Simulation summary

Crystal	Symmetry	Case	Functional	Result
orthorhombic CsHoZnTe₃	Cmcm, No. 63	300 K	r2SCAN+rVV10	v_median of heat carriers along the axis of largest κ 1.2 km s⁻¹; median lifetime of heat-carrying phonons along the direction of highest thermal conductivity 12 ps
monoclinic ZrSe₂S	P2₁/m, No. 11	600 K	r2SCAN+rVV10	v_median of heat carriers along the axis of largest κ 2.1 km s⁻¹; median lifetime of heat-carrying phonons along the direction of highest thermal conductivity 9.0 ps
monoclinic Ti(AsO₄)F	C2/c, No. 15	600 K	r2SCAN meta-GGA	median speed of heat-carrying phonons along the lowest-κ direction 1.7 km s⁻¹; median lifetime of phonons carrying heat along the worst-conducting direction 2.0 ps
orthorhombic trivanadium heptaoxide (V₃O₇)	Pmmn, No. 59	300 K	r2SCAN+U+rVV10	v_median of heat carriers along the axis of largest κ 3.1 km s⁻¹; median lifetime of heat-carrying phonons along the direction of highest thermal conductivity 9.1 ps
CaPtO3	Cmcm	at 600 K	r2SCAN meta-GGA	median speed of heat-carrying phonons along the lowest-κ direction 2.2 km s⁻¹; median lifetime of phonons carrying heat along the worst-conducting direction 13 ps
rhombohedral AlGeSe	R3̄m, No. 166	300 K	r2SCAN+rVV10	v_median of heat carriers along the axis of largest κ 2.0 km s⁻¹; median lifetime of heat-carrying phonons along the direction of highest thermal conductivity 42 ps
monoclinic TaSbO₅	C2/c, No. 15	300 K	r2SCAN meta-GGA	median speed of heat-carrying phonons along the lowest-κ direction 1.7 km s⁻¹; median lifetime of phonons carrying heat along the worst-conducting direction 0.91 ps
orthorhombic Ca₂MnGaS₅	Cmc2₁, No. 36	600 K	r2SCAN meta-GGA	v_median of heat carriers along the axis of largest κ 1.9 km s⁻¹; median lifetime of heat-carrying phonons along the direction of highest thermal conductivity 1.7 ps
orthorhombic zirconium pentatelluride (ZrTe₅)	Cmcm, No. 63	300 K	r2SCAN+rVV10	median speed of heat-carrying phonons along the lowest-κ direction 1.4 km s⁻¹; median lifetime of phonons carrying heat along the worst-conducting direction 68 ps
NbS2Br2	C2/m	at 600 K	r2SCAN+rVV10	median speed of heat-carrying phonons along the lowest-κ direction 1.3 km s⁻¹; median lifetime of phonons carrying heat along the worst-conducting direction 18 ps
TaOI2	C2/m	at 600 K	r2SCAN+rVV10	median speed of heat-carrying phonons along the lowest-κ direction 1.1 km s⁻¹; median lifetime of phonons carrying heat along the worst-conducting direction 35 ps
trigonal Sr₂CuZnO₂Se₂	P3m1, No. 156	300 K	r2SCAN meta-GGA	v_median of heat carriers along the axis of largest κ 1.4 km s⁻¹; median lifetime of heat-carrying phonons along the direction of highest thermal conductivity 8.0 ps
orthorhombic Sr₃In₂As₄	Pnnm, No. 58	300 K	r2SCAN+rVV10	v_median of heat carriers along the axis of largest κ 1.8 km s⁻¹; median lifetime of heat-carrying phonons along the direction of highest thermal conductivity 11 ps
monoclinic NiVO₄	C2/m, No. 12	300 K	r2SCAN+U	v_median of heat carriers along the axis of largest κ 3.2 km s⁻¹; median lifetime of heat-carrying phonons along the direction of highest thermal conductivity 9.7 ps
monoclinic LaYO₂Se	P2₁/m, No. 11	600 K	r2SCAN meta-GGA	v_median of heat carriers along the axis of largest κ 2.0 km s⁻¹; median lifetime of heat-carrying phonons along the direction of highest thermal conductivity 3.4 ps
Al4GeO8	C2/m	at 600 K	r2SCAN meta-GGA	v_median of heat carriers along the axis of largest κ 3.7 km s⁻¹; median lifetime of heat-carrying phonons along the direction of highest thermal conductivity 2.5 ps